{"compound": "hydroxylated hexagonal La2O3(0001), with 10.0 OH per nm²", "system": "surface O atom (bonded to O and 3 La; 2.6 Å below the adsorbate-free surface's top heavy atom) beside reacted Cl2 (split into 2 × Cl (on La)), coverage 0.83 per nm²", "method": "r²SCAN+rVV10", "remark": "one of several forms of this termination; the surface is metastable, as it has a lower form; other products may be lower", "d_O-O [Å]": 1.47, "length of the shortest oxygen–lanthanum bond [Å]": 2.49, "longest O–La bond [Å]": 2.52}